DFT results

At the TPSS level, a neutral missing K atom in perovskite KNiF$_{3}$ in Pm$\bar{3}$m (periodic cell with 40 atoms) (remark: doubtful) shows a net spin moment of the cell of 0.003 μB and a largest spin moment on one atom of 1.666 μB. According to HSE, the (11-20) surface of Ca2Au2PSb in P3m1 (4.4 Å film) has an ionization energy of 3.87 eV.